DFT results

compound; symmetry; method; result
Sr6PtAu2; Pnnm; r²SCAN; "minimum Sr–Pt interatomic distance 3.00 Å; minimum Sr–Au interatomic distance 3.12 Å"
Ir4Al; I4/m; r²SCAN; "interband imaginary permittivity ε″ at 0.5 eV 52; interband imaginary permittivity ε″ at 0.75 eV 64; interband imaginary permittivity ε″ at 1 eV 63; interband imaginary permittivity ε″ at 1.25 eV 55; interband imaginary permittivity ε″ at 1.5 eV 61; interband imaginary permittivity ε″ at 2 eV 42"